Compound	System	Functional	Remark	Energy of adsorption before reaction, with negative values for bound states [eV]	Reaction energy from separated reactants to product [eV]
adsorbate-free Si(001)-(2×1) strained biaxially by −3.0% in the surface plane	reaction BH3(g) → BH2* + H* (dissociative adsorption) at the two atoms of one dimer (bare Si and bare Si), A = 2.22 nm² per surface cell	HSE06-D3(BJ)//r2SCAN+rVV10	not checked against measurements	-2.07	-2.02